Relaxed structures from a DFT study of interstitial Li in Ga2O3 (C2/m)

They can include metastable forms, forms that only their symmetry keeps from distorting, and reference structures, such as a clean host or a free molecule. Many lattices were held, and may come from another functional. Learned potentials proposed many of the starting structures, and made any amorphous part.

A supercell with the defect (32 Ga, 1 Li and 48 O atoms, charge +1), relaxed in r2SCAN:
81
Lattice="-7.5171 -1.5199 5.6388 -6.1283 7.5996 -0.0022 -4.7395 -7.5996 -5.6432" pbc="T T T"
O -8.818 -3.05 -5.308
Ga -6.938 -6.08 -4.572
Ga -6.937 -3.047 -4.61
O -11.065 -1.508 -4.265
O -5.027 -6.078 -4.249
Ga -4.033 -4.548 -3.972
Ga -10.112 -3.05 -3.967
Ga -10.104 0.032 -3.973
O -7.332 -1.522 -3.474
O -7.232 -7.649 -3.4
O -7.315 -4.561 -3.433
O -9.681 -6.109 -2.223
O -9.667 -3.053 -2.192
O -3.557 -1.51 -2.163
O -9.662 0.019 -2.196
O -9.675 3.074 -2.201
Ga -6.84 -4.528 -1.661
Ga -6.861 -1.508 -1.701
Ga -6.843 1.511 -1.675
Ga -12.851 -3.07 -1.609
Ga -12.848 0.049 -1.607
O -11.929 -4.609 -1.373
O -5.844 -3.009 -1.375
O -11.914 -1.512 -1.351
O -5.846 -0.006 -1.374
O -11.921 1.584 -1.361
O -5.831 3.022 -1.38
Ga -10.029 -4.589 -1.055
Ga -10.02 1.553 -1.053
Ga -10.085 -7.597 -1.05
Ga -3.942 -3.027 -1.021
Ga -10.019 -1.516 -1.047
Ga -3.945 0.003 -1.015
O -8.174 -4.588 -0.359
O -14.286 -3.024 -0.408
O -8.166 -1.517 -0.357
O -14.281 -0.029 -0.404
O -8.17 1.554 -0.352
O -2.022 -0.002 -0.346
O -8.149 4.572 -0.348
O -10.224 -6.107 0.344
O -16.339 -1.518 0.304
O -10.238 -3.052 0.355
O -4.106 -1.511 0.447
O -10.235 0.018 0.352
O -4.084 1.499 0.373
O -10.212 3.085 0.371
Ga -8.146 6.087 0.9
Ga -8.394 -3.067 1.039
Ga -14.445 -1.526 1.008
Ga -8.392 0.031 1.041
Ga -14.471 1.499 1.038
Ga -8.333 3.063 1.067
O -6.5 -3.108 1.338
O -6.498 0.06 1.34
O -12.553 -4.551 1.374
O -12.549 -1.531 1.384
O -12.563 1.496 1.371
O -6.424 3.063 1.387
Ga -5.655 -1.525 1.536
Ga -11.547 -3.042 1.695
Ga -11.555 -0.012 1.681
Ga -5.44 1.533 1.658
Ga -11.568 3.016 1.653
O -8.743 -4.588 2.196
O -8.702 -1.52 2.186
O -14.836 -0.022 2.185
O -8.735 1.553 2.21
O -8.625 4.633 2.24
Li -9.665 6.095 2.635
O -11.09 3.042 3.422
O -11.251 6.069 3.353
O -11.063 -0.012 3.451
Ga -14.351 3.01 3.946
Ga -8.222 -1.526 3.951
Ga -8.243 1.508 3.976
O -7.247 -0.004 4.26
O -13.383 4.54 4.262
Ga -11.437 1.515 4.586
Ga -11.476 4.539 4.591
O -9.556 1.515 5.296

A supercell with the defect (32 Ga, 1 Li and 48 O atoms, charge +1), relaxed in HSE06:
81
Lattice="-7.5171 -1.5199 5.6388 -6.1283 7.5996 -0.0022 -4.7395 -7.5996 -5.6432" pbc="T T T"
O -8.815 -3.05 -5.298
Ga -6.938 -6.082 -4.568
Ga -6.934 -3.049 -4.606
O -5.023 -6.08 -4.254
O -11.064 -1.511 -4.275
Ga -4.04 -4.55 -3.975
Ga -10.12 -3.052 -3.971
Ga -10.112 0.029 -3.98
O -7.306 -1.523 -3.47
O -7.219 -7.652 -3.397
O -7.29 -4.564 -3.43
O -9.709 -6.109 -2.225
O -9.693 -3.054 -2.196
O -3.585 -1.51 -2.165
O -9.688 0.018 -2.203
O -9.7 3.073 -2.204
Ga -6.834 -4.532 -1.657
Ga -6.855 -1.509 -1.697
Ga -6.839 1.513 -1.673
Ga -12.848 -3.067 -1.607
Ga -12.846 0.045 -1.604
O -11.936 -4.605 -1.366
O -5.852 -3.013 -1.37
O -5.854 -0.005 -1.37
O -11.927 1.578 -1.356
O -5.837 3.023 -1.375
O -11.917 -1.513 -1.346
Ga -10.032 -4.588 -1.056
Ga -10.02 -1.516 -1.051
Ga -10.022 1.551 -1.059
Ga -10.086 -7.595 -1.048
Ga -3.947 -3.028 -1.024
Ga -3.952 0.004 -1.017
O -8.177 -4.589 -0.369
O -14.285 -3.023 -0.415
O -8.171 -1.517 -0.37
O -14.281 -0.029 -0.411
O -2.024 -0.006 -0.353
O -8.174 1.554 -0.364
O -8.151 4.576 -0.356
O -16.336 -1.518 0.313
O -10.22 -6.107 0.355
O -10.232 -3.053 0.367
O -10.23 0.018 0.362
O -4.083 1.497 0.383
O -10.21 3.087 0.38
O -4.109 -1.51 0.451
Ga -8.144 6.086 0.895
Ga -8.39 -3.066 1.042
Ga -14.44 -1.527 1.011
Ga -8.39 0.031 1.043
Ga -14.467 1.501 1.042
Ga -8.333 3.063 1.069
O -6.494 -3.102 1.334
O -6.494 0.055 1.335
O -12.547 -4.552 1.371
O -12.542 -1.529 1.38
O -12.556 1.5 1.366
O -6.421 3.061 1.381
Ga -5.654 -1.524 1.538
Ga -11.573 3.02 1.649
Ga -11.553 -3.042 1.692
Ga -11.559 -0.01 1.678
Ga -5.448 1.53 1.655
O -8.714 -4.587 2.201
O -8.678 -1.519 2.189
O -14.811 -0.021 2.187
O -8.709 1.554 2.213
O -8.613 4.636 2.243
Li -9.662 6.095 2.635
O -11.089 -0.011 3.449
O -11.115 3.043 3.42
O -11.248 6.07 3.351
Ga -8.216 -1.524 3.954
Ga -8.235 1.509 3.979
Ga -14.341 3.012 3.952
O -7.249 -0.004 4.264
O -13.383 4.544 4.264
Ga -11.439 1.516 4.584
Ga -11.475 4.54 4.59
O -9.558 1.515 5.287

A supercell with the defect (32 Ga, 1 Li and 48 O atoms, charge +1), relaxed in PBEsol:
81
Lattice="-7.5171 -1.5199 5.6388 -6.1283 7.5996 -0.0022 -4.7395 -7.5996 -5.6432" pbc="T T T"
O -8.818 -3.05 -5.309
Ga -6.936 -6.08 -4.568
Ga -6.935 -3.047 -4.607
O -11.059 -1.508 -4.261
O -5.023 -6.077 -4.248
Ga -4.033 -4.547 -3.97
Ga -10.111 -3.052 -3.965
Ga -10.101 0.034 -3.973
O -7.339 -1.522 -3.474
O -7.23 -7.647 -3.4
O -7.321 -4.561 -3.433
O -9.676 -6.111 -2.224
O -9.66 -3.054 -2.191
O -3.551 -1.51 -2.163
O -9.654 0.021 -2.196
O -9.668 3.077 -2.201
Ga -6.839 -4.529 -1.662
Ga -6.861 -1.508 -1.702
Ga -6.845 1.511 -1.678
Ga -12.848 -3.069 -1.608
Ga -12.845 0.049 -1.606
O -11.931 -4.609 -1.373
O -5.848 -3.01 -1.377
O -5.85 -0.006 -1.377
O -11.922 1.585 -1.36
O -5.834 3.021 -1.381
O -11.913 -1.512 -1.348
Ga -10.089 -7.596 -1.052
Ga -10.03 -4.59 -1.058
Ga -10.017 -1.516 -1.051
Ga -10.019 1.555 -1.057
Ga -3.945 -3.025 -1.022
Ga -3.949 0.003 -1.016
O -8.173 -4.59 -0.359
O -14.285 -3.023 -0.408
O -8.165 -1.517 -0.357
O -14.28 -0.029 -0.404
O -8.17 1.555 -0.352
O -2.021 -0.002 -0.345
O -8.149 4.571 -0.347
O -10.224 -6.107 0.343
O -16.338 -1.518 0.303
O -10.238 -3.053 0.355
O -4.109 -1.511 0.445
O -10.236 0.019 0.351
O -4.085 1.499 0.374
O -10.213 3.086 0.371
Ga -8.136 6.087 0.899
Ga -8.395 -3.068 1.042
Ga -14.442 -1.527 1.01
Ga -8.394 0.032 1.044
Ga -14.469 1.498 1.04
Ga -8.332 3.063 1.07
O -6.499 -3.109 1.337
O -6.499 0.06 1.337
O -12.55 -4.55 1.375
O -12.546 -1.53 1.387
O -12.561 1.497 1.372
O -6.42 3.062 1.387
Ga -5.662 -1.526 1.532
Ga -11.547 -3.042 1.697
Ga -11.554 -0.012 1.683
Ga -5.442 1.531 1.659
Ga -11.567 3.016 1.654
O -8.749 -4.59 2.196
O -8.707 -1.52 2.186
O -14.844 -0.023 2.183
O -8.742 1.554 2.21
O -8.624 4.633 2.24
Li -9.668 6.096 2.636
O -11.085 3.042 3.422
O -11.258 6.069 3.353
O -11.057 -0.012 3.452
Ga -8.221 -1.526 3.949
Ga -14.351 3.008 3.944
Ga -8.245 1.508 3.974
O -7.251 -0.003 4.26
O -13.388 4.539 4.264
Ga -11.439 1.514 4.584
Ga -11.479 4.539 4.588
O -9.556 1.515 5.298

A supercell with the defect (32 Ga, 1 Li and 48 O atoms, charge +1), relaxed in RPBE:
81
Lattice="-7.5171 -1.5199 5.6388 -6.1283 7.5996 -0.0022 -4.7395 -7.5996 -5.6432" pbc="T T T"
O -8.829 -3.052 -5.323
Ga -6.941 -6.077 -4.561
Ga -6.943 -3.044 -4.605
O -5.026 -6.075 -4.232
O -11.059 -1.506 -4.239
Ga -4.025 -4.544 -3.967
Ga -10.1 -3.053 -3.961
Ga -10.088 0.038 -3.966
O -7.39 -1.52 -3.472
O -7.259 -7.642 -3.392
O -7.368 -4.557 -3.429
O -9.622 -6.115 -2.232
O -9.606 -3.055 -2.195
O -3.5 -1.509 -2.166
O -9.601 0.022 -2.197
O -9.62 3.08 -2.206
Ga -6.845 -4.522 -1.667
Ga -6.872 -1.505 -1.709
Ga -6.851 1.509 -1.682
Ga -12.847 -3.071 -1.607
Ga -12.844 0.055 -1.605
O -11.921 -4.615 -1.389
O -5.839 -3.004 -1.388
O -11.904 -1.51 -1.361
O -5.841 -0.008 -1.387
O -11.912 1.593 -1.371
O -5.827 3.019 -1.397
Ga -10.086 -7.597 -1.063
Ga -10.019 -4.593 -1.067
Ga -10.007 -1.515 -1.057
Ga -10.008 1.559 -1.062
Ga -3.935 -3.022 -1.026
Ga -3.938 0.002 -1.019
O -14.278 -3.023 -0.402
O -14.273 -0.033 -0.399
O -8.163 -4.592 -0.348
O -8.152 -1.518 -0.34
O -2.01 0.004 -0.333
O -8.158 1.557 -0.338
O -8.139 4.568 -0.335
O -10.234 -6.107 0.329
O -10.251 -3.054 0.339
O -16.348 -1.519 0.29
O -10.249 0.02 0.338
O -4.111 -1.51 0.442
O -4.093 1.5 0.363
O -10.221 3.087 0.362
Ga -8.135 6.088 0.91
Ga -8.407 -3.07 1.048
Ga -14.451 -1.528 1.011
Ga -14.479 1.494 1.043
Ga -8.406 0.031 1.051
Ga -8.338 3.063 1.079
O -12.558 -4.548 1.388
O -6.511 -3.118 1.351
O -12.555 -1.532 1.401
O -6.51 0.064 1.351
O -12.57 1.492 1.385
O -6.424 3.063 1.4
Ga -5.667 -1.528 1.52
Ga -11.538 -3.042 1.703
Ga -11.548 -0.015 1.688
Ga -5.434 1.531 1.661
Ga -11.561 3.01 1.657
O -8.802 -4.593 2.199
O -8.761 -1.522 2.191
O -14.892 -0.025 2.187
O -8.794 1.555 2.215
O -8.654 4.63 2.248
Li -9.672 6.099 2.644
O -11.257 6.066 3.343
O -11.008 -0.014 3.447
O -11.036 3.042 3.415
Ga -8.228 -1.528 3.944
Ga -14.363 3.003 3.938
Ga -8.255 1.508 3.969
O -7.25 -0.002 4.249
O -13.39 4.533 4.257
Ga -11.431 1.512 4.576
Ga -11.478 4.536 4.578
O -9.546 1.517 5.31
